Calculated properties

- hexagonal CrMgN$_2$ in P6$_3$/mmc, No. 194, spin-paired calculation: DFT (r2SCAN) volume 8.5 Å³ per atom
- ScCoAl in Cmcm: DFT-PBE volume 15.4 Å³ per atom